DFT results

## α-quartz SiO2 [P3221], interstitial fluorine atom next to a nitrogen dopant on an oxygen site, spin-polarized, total moment 1 μB at charge state -1 and 0 μB at charge state -2
r²SCAN results
remark: it has rearranged away from the named sites; the pair isn't bound at some charges; other motions may carry the capture; one vibration describes it poorly; such barriers missed their lab check, and real ones can be far lower
non-radiative hole-capture barrier by Marcus theory, starting from charge state -2: 0.49 eV

## Si, platinum substitutional next to an indium substitutional, spin-polarized, total moment 1 μB at charge state 0 and 0 μB at charge state -1
HISS results
remark: other motions may carry the capture; such barriers missed their lab check, and real ones can be far lower
non-radiative hole-capture barrier by Marcus theory, starting from charge state -1: 0.57 eV

## zinc-blende GaAs [F-43m], interstitial Mo, net spin 2 μB at charge +2 and 1 μB at charge +1
DD-r2SCAN results
remark: such barriers missed their lab check, and real ones can be far lower
E_b (Marcus), electron capture, q = +2: 1.07 eV
non-radiative hole-capture barrier by Marcus theory, starting from charge state +1: 0.07 eV